DFT results

* CdMnSe2 (space group R3m): PBEsol (remark: not the ground state) minimum optical phonon frequency ω_min at the Γ point (imaginary modes negative) 34.11 1/cm
* HfZr2TiO8 (space group C222): PBEsol minimum optical phonon frequency ω_min at the Γ point (imaginary modes negative) 93.47 1/cm, direction-averaged optical dielectric constant 4.872, n_avg (long-wavelength limit, mean over directions) 2.207